Calculated properties

Task: estimate the MACE-MPA-0 (machine-learned potential) result for ZnAuAlO<sub>4</sub> (R3m).
Answer: lowest optical phonon at the zone centre (negative if imaginary) -225.3 cm⁻¹

Q: What does SevenNet-l3i5 (machine-learned potential) give for chalcopyrite AgInS<sub>2</sub> ((110) in-plane biaxial strain of -2%)?
A: The lowest optical phonon at the zone centre (negative if imaginary) is 34.27 cm⁻¹.

Q: What does PBEsol give for Zn<sub>3</sub>GaN (Pm-3m)?
A: The lowest optical phonon at the zone centre (negative if imaginary) is -96.26 cm⁻¹.

Q: What does rev-vdW-DF2 give for ordered PbS<sub>0.5</sub>Se<sub>0.5</sub> (Amm2)?
A: The lowest optical phonon at the zone centre (negative if imaginary) is -29.57 cm⁻¹.